First-principles data

monoclinic Sr3Cd2P4(0 1 0) slab [C2/m, No. 12], 4.3 Å thick film by r²SCAN => IP 3.1 eV
SrAl2TiO6 [C2/c], (010) surface, 11.0 Å film by r²SCAN => IP 6.8 eV
monoclinic HBiSe2O6 [Cc, No. 9], 2D sheet, 2-layer by rVV10 (remark: doubtful) => IP 5.6 eV
InB4Sb5 [Imm2], (100) surface, 3.7 Å film by HSE06 (remark: doubtful: this k-mesh is coarse for a metal) => IP 5.3 eV
Be2SeTe [I-42d], (110) surface, 5.7 Å film by WC => IP 5.7 eV
Mg2PbF6 [P-31m], (11-20) surface, 10.6 Å film by r²SCAN => IP 8.0 eV
tetragonal Na2TlPS4(1 0 0) slab [I-42m, No. 121], 7.0 Å thick film by SOGGA => IP 5.6 eV
orthorhombic SrAu2SnSe4(0 1 0) slab [I222, No. 23], 11.8 Å thick film by HSE06 => IP 5.9 eV
GeSi5 [P2/c], (001) surface, 12.3 Å film, hydrogen-capped by PBEsol (remark: doubtful: the cells may differ in a second way, such as a distortion that only some of them made, so their differences needn't come from the stated change) => IP 5.0 eV
monoclinic Sr2Sc2O5(1 1 0) slab [C2/m, No. 12], 7.7 Å thick film by SCAN => IP 4.1 eV
monoclinic BaInTaO5(0 1 0) slab [C2/c, No. 15], 9.7 Å thick film by PBEsol => IP 5.4 eV
monoclinic AsSe2 [C2, No. 5], 2D sheet, 1 layer thick by rVV10 => IP 5.3 eV
MgCdZn2Te4 [R3m], (11-20) surface, 4.4 Å film by r²SCAN => IP 5.8 eV
stannite-type Cu2HgGeTe4(1 0 0) slab, 15.3 Å thick film by HSE06 => IP 4.9 eV
CsHgTlCl6 [P312], (11-20) surface, 3.4 Å film by N12-SX => IP 8.0 eV
roterbärite (CuPdBiSe3), (0 1 0) facet, 4.0 Å thick film by PBEsol => IP 5.1 eV
monoclinic CaPb2Br6 [C2/m, No. 12], 2D sheet, 1 layer thick by r2SCAN+rVV10 => IP 7.3 eV
tetragonal HoAsO4(1 1 0) slab [I41/amd, No. 141], 7.5 Å thick film by PBEsol => IP 6.4 eV
rhombohedral TiCl2 [R3m, No. 160], 2D sheet, 3-layer by HSE06+D3(BJ) => IP 4.5 eV
Rb2PuCl6 [P-3m1], (10-10) surface, 6.3 Å film by HSE06 => IP 7.1 eV
NiAs-type BaO(10-10) slab [P63/mmc, No. 194], 13.0 Å thick film by PBEsol => IP 1.9 eV [expt.: BaO (Fm-3m): ionisation energy 5 eV (photoemission threshold)]
VGeO4 [I41md], (110) surface, 8.9 Å film by LDA+U => IP 7.2 eV
4H-PbI2 [P63mc], sheet, 3 layers by rev-vdW-DF2 => IP 6.4 eV
tetragonal Cd4ZnS4Te(1 0 0) slab [I-4m2, No. 119], 6.2 Å thick film by HSE06 => IP 5.6 eV
PbSn2S2Se [Cmc21], (110) surface, 17.0 Å film by HSE06 (remark: doubtful: the cells may differ in a second way, such as a distortion that only some of them made, so their differences needn't come from the stated change) => IP 4.9 eV
orthorhombic Mg2GeSiN4(0 1 0) slab [Pmn21, No. 31], 11.4 Å thick film by HSE06 => IP 5.1 eV
monoclinic Cd2Hg2ZnS5(0 1 0) slab [Cm, No. 8], 4.1 Å thick film by HSE06 => IP 6.4 eV
monoclinic NaSbS2(0 0 1) slab, 5.7 Å thick film by HSE06 => IP 5.5 eV
monoclinic Pb2PdCl6(0 0 1) slab [P21/c, No. 14], 16.1 Å thick film by PBEsol => IP 6.3 eV
rhombohedral MgCdS2(11-20) slab [R3m, No. 160], 4.1 Å thick film by r²SCAN => IP 6.5 eV
RhNbO4, (001) film, about 13 Å thick (on the ordered crystal's own axes), with S for the outermost O by r²SCAN => IP 5.9 eV
orthorhombic CdHgTe2(0 0 1) slab [Pnma, No. 62], 12.1 Å thick film by PBEsol => IP 4.8 eV